DFT results

a Ga vacancy near the interface of SiO2 on GaN(1-100) (3.4 Å into the GaN from interface 2, at a site bonded to 4 N) was studied in HSE06 (remark: one site in one model; the defect moves or rebonds away from this site; this method missed its lab check), where its +3/+2 trap level above the GaN valence band edge equals 0.89 eV, its (+3/+2) charge transition level below the CBM of GaN equals 2.32 eV, its ε(+3/+2) − E_VBM, a-SiO2 equals 2.16 eV, its energy from the +3/+2 transition level up to the amorphous SiO2 CBM equals 5.31 eV, its +2/0 trap level above the GaN valence band edge equals 0.93 eV and its (+2/0) charge transition level below the CBM of GaN equals 2.29 eV.
Within HSE06, a V_O–N pair near the HfO2/GaN(0001) heterointerface (GaN(0001)/a-HfO2, Ga face, interface 1, distance 0.8 Å into a-HfO2) (remark: one site in one model; a metastable level; includes a wider rearrangement of the stack; this method missed its lab check) is found to have a +1/0 trap level above the GaN valence band edge of 1.39 eV and a 0/-1 trap level above the GaN valence band edge of 1.04 eV.
an N vacancy near the interface of Si3N4 on GaN(1-100) (1.6 Å into the GaN from interface 2, at a site bonded to 4 Ga) was studied in HSE06 (remark: one site in one model; a metastable level; this method missed its lab check), where its +2/+1 trap level above the GaN valence band edge equals 0.71 eV, its (+2/+1) charge transition level below the CBM of GaN equals 2.50 eV, its ε(+2/+1) − E_VBM, a-Si3N4 equals -0.30 eV and its energy from the +2/+1 transition level up to the amorphous Si3N4 CBM equals 4.74 eV.